| Compound | Space group | Case | Functional | Remark | Average κ_lat (r2SCAN+U, 600 K) [W/m·K] | r2SCAN+U BTE phonon thermal conductivity κph in the direction of poorest heat conduction at 600 K [W/m·K] | Lattice thermal conductivity anisotropy κ_max/κ_min at 600 K (r2SCAN+U, BTE) |
|---|---|---|---|---|---|---|---|
| triclinic CrNb(P2O7)2 | P1, no. 1 | temperature: 600 | Boltzmann equation in r2SCAN+U | without scattering by spins | 2.15 | 1.79 | 1.55 |